First-principles data

At the r2SCAN+D3(BJ)-ATM level, rock-salt SrS shows an ε$_{s}$ of 10. Experiment gives it a static permittivity of 9.4.

At the DFT-PBEsol level, Na$_{3}$LiH$_{4}$Se$_{4}$ [P2] shows an ε$_{s}$ of 6.

According to DFT-PBEsol, Fr2TeS2 [Cmc21] (remark: doubtful) has an ε$_{s}$ of 10.

According to DFT-PBEsol, Au$_{3}$TaSe$_{3}$S [R3m] (remark: doubtful) has an ε$_{s}$ of 9.

According to DFT-PBEsol, Rb2CaZn2SeS3 [Cm] has an ε$_{s}$ of 10.

According to N12, Sr2MgS2I2 [I4/mmm] has an ε$_{s}$ of 16.

At the DFT-PBEsol level, In$_{2}$HfSiO$_{7}$ [Cm] shows an ε$_{s}$ of 11.

According to DFT-PBEsol, Mg2HgZnSe4 [I-42m] (remark: doubtful) has an ε$_{s}$ of 11.

According to DFT-PBEsol, CsRbO [R3m] (remark: doubtful) has an ε$_{s}$ of 10.

At the DFT-PBEsol level, ScGe$_{2}$TaO$_{8}$ [I$\bar{4}$m2] shows an ε$_{s}$ of 16.

According to DFT-PBEsol, Ag$_{2}$AlGaS$_{4}$ [I$\bar{4}$] has an ε$_{s}$ of 9.

At the DFT-PBEsol level, Cu$_{2}$Al$_{2}$STe$_{3}$ [C2] (remark: doubtful) shows an ε$_{s}$ of 11.

According to DFT-PBEsol, rock-salt CaSe has an ε$_{s}$ of 12. Measurements on it find a static permittivity of 7.8.

According to DFT-PBEsol, KRb2Ag3O6 [P2/m] (remark: doubtful) has an ε$_{s}$ of 9.

At the DFT-PBEsol level, SrZrO3 [Imma] shows an ε$_{s}$ of 43. When SrZrO3 (Pnma) is measured, the static permittivity is 30 (ceramic, at 7 GHz).

According to DFT-PBEsol, Na2ThAs2 [P-3m1] has an ε$_{s}$ of 22.

At the DFT-PBEsol level, In2NbVO8 [I-4] shows an ε$_{s}$ of 26.

According to DFT-PBEsol, SnGe$_{2}$Si$_{3}$N$_{8}$ [Cc] has an ε$_{s}$ of 10.

At the DFT-PBEsol level, Li$_{2}$SrCaMg$_{2}$Si$_{2}$N$_{6}$ [C2] shows an ε$_{s}$ of 14.

At the r2SCAN+D3(BJ) level, LiSc$_{2}$BiO$_{6}$ [R3] shows an ε$_{s}$ of 16.

At the DFT-PBEsol level, Li3Lu3Se5S [Cm] shows an ε$_{s}$ of 19.

At the DFT-PBEsol level, gamma-Mg$_{2}$GeO$_{4}$ shows an ε$_{s}$ of 8.

At the DFT-PBEsol level, Cs$_{2}$Ga$_{2}$P$_{2}$O [C2/m] (remark: doubtful) shows an ε$_{s}$ of 12.

At the DFT-PBEsol level, Zn$_{3}$CdO$_{8}$ [R$\bar{3}$] shows an ε$_{s}$ of 11.

At the DFT-PBEsol level, HgAl2SnO6 [R-3] shows an ε$_{s}$ of 13.

At the DFT-PBEsol level, PbCd$_{2}$HgSe$_{4}$ [I$\bar{4}$2m] shows an ε$_{s}$ of 14.

At the DFT-PBEsol level, K$_{2}$MgZrSe$_{3}$S [Pm] (remark: doubtful) shows an ε$_{s}$ of 30.

According to DFT-PBEsol, Sr$_{3}$CaSe$_{4}$ [Pm$\bar{3}$m] has an ε$_{s}$ of 13.

According to DFT (r2SCAN), Rb$_{2}$KTaNb$_{2}$O$_{9}$ [P3m1] has an ε$_{s}$ of 31.

At the DFT-PBEsol level, BaSrS12 [C2] (remark: doubtful) shows an ε$_{s}$ of 16.

At the DFT-PBEsol level, Ir$_{4}$Bi$_{3}$AsS$_{4}$ [R3] (remark: doubtful) shows an ε$_{s}$ of 28.

At the DFT (r2SCAN) level, Ca2BiSbO6 [R-3] shows an ε$_{s}$ of 23.